Simulation summary

Crystal & Space group & Method & Result \\
\hline
S$_{4}$SbV & C2/m & r2SCAN+rVV10 & stiffness matrix element C$_{11}$ 40.2 GPa; stiffness matrix element C$_{12}$ 12.5 GPa; stiffness matrix element C$_{13}$ 36.2 GPa; stiffness matrix element C$_{22}$ 143 GPa; stiffness matrix element C$_{23}$ 29.7 GPa; stiffness matrix element C$_{33}$ 111 GPa \\
CrF$_{2}$MgO$_{8}$P$_{2}$V & P-1 & r2SCAN+U & stiffness matrix element C$_{11}$ 215 GPa; stiffness matrix element C$_{12}$ 53.2 GPa; stiffness matrix element C$_{13}$ 70.0 GPa; stiffness matrix element C$_{22}$ 271 GPa; stiffness matrix element C$_{23}$ 59.4 GPa; stiffness matrix element C$_{33}$ 141 GPa \\
Al$_{2}$Sr$_{2}$Zn$_{3}$ & C2/m & r²SCAN & stiffness matrix element C$_{44}$ 39.1 GPa; stiffness matrix element C$_{55}$ 23.2 GPa; stiffness matrix element C$_{66}$ 22.5 GPa; stiffness matrix element C$_{15}$ 0.1 GPa; stiffness matrix element C$_{25}$ -15.6 GPa; stiffness matrix element C$_{35}$ 6.3 GPa \\
CrNbP & Pnma & r²SCAN & stiffness matrix element C$_{11}$ 384 GPa; stiffness matrix element C$_{12}$ 162 GPa; stiffness matrix element C$_{13}$ 106 GPa; stiffness matrix element C$_{22}$ 349 GPa; stiffness matrix element C$_{23}$ 141 GPa; stiffness matrix element C$_{33}$ 372 GPa \\
In$_{2}$Mg$_{8}$Pt & Immm & r²SCAN & stiffness matrix element C$_{11}$ 95.7 GPa; stiffness matrix element C$_{12}$ 39.2 GPa; stiffness matrix element C$_{13}$ 15.4 GPa; stiffness matrix element C$_{22}$ 72.0 GPa; stiffness matrix element C$_{23}$ 41.3 GPa; stiffness matrix element C$_{33}$ 79.3 GPa \\
Al$_{3}$BCa$_{4}$CrO$_{14}$Si & P1 & r2SCAN+U & stiffness matrix element C$_{45}$ -7.1 GPa; stiffness matrix element C$_{46}$ -2.7 GPa; stiffness matrix element C$_{56}$ 3.0 GPa \\
Pt$_{6}$VY & P4/mmm & r²SCAN & stiffness matrix element C$_{11}$ 303 GPa; stiffness matrix element C$_{12}$ 177 GPa; stiffness matrix element C$_{13}$ 167 GPa; stiffness matrix element C$_{33}$ 305 GPa; stiffness matrix element C$_{44}$ 106 GPa; stiffness matrix element C$_{66}$ 114 GPa \\
AlGa$_{3}$O$_{6}$ & R-3 & r²SCAN & stiffness matrix element C$_{15}$ -2.0 GPa \\
GaNi$_{2}$S$_{2}$Se & P1 & r²SCAN & stiffness matrix element C$_{24}$ 7.3 GPa; stiffness matrix element C$_{25}$ -13.4 GPa; stiffness matrix element C$_{26}$ -4.8 GPa; stiffness matrix element C$_{34}$ -9.9 GPa; stiffness matrix element C$_{35}$ 7.3 GPa; stiffness matrix element C$_{36}$ 6.3 GPa \\
Hf4O & Fdd2 & r²SCAN & stiffness matrix element C$_{44}$ 81.3 GPa; stiffness matrix element C$_{55}$ 90.3 GPa; stiffness matrix element C$_{66}$ 91.3 GPa \\
Ba4RhCu & P2/m & r2SCAN+rVV10 & stiffness matrix element C$_{11}$ 14.4 GPa; stiffness matrix element C$_{12}$ 9.2 GPa; stiffness matrix element C$_{13}$ 7.6 GPa; stiffness matrix element C$_{22}$ 27.9 GPa; stiffness matrix element C$_{23}$ 9.1 GPa; stiffness matrix element C$_{33}$ 26.3 GPa \\
C$_{14}$H$_{38}$N$_{4}$NiO$_{10}$ & P-1 & r2SCAN+rVV10 & stiffness matrix element C$_{11}$ 33.3 GPa; stiffness matrix element C$_{12}$ 14.2 GPa; stiffness matrix element C$_{13}$ 11.7 GPa; stiffness matrix element C$_{22}$ 39.1 GPa; stiffness matrix element C$_{23}$ 17.5 GPa; stiffness matrix element C$_{33}$ 23.7 GPa \\